First-principles data

Task: estimate the LAK on r²SCAN geometries result for a Zn atom (bonded to 5 O at 1.91 to 2.41 Å) in melt-quenched amorphous InGaZnO<sub>4</sub> (quench rate 3 K/ps) (quenched structure 8, no defects) (remark: such values missed their lab check; a learned potential made the glass).
Answer: zinc-67 quadrupolar coupling C_Q 26.3 MHz